compound, symmetry, functional, calculated band gap [eV]
LaCrN2, P4/mmm, DFT (PBE), 0.00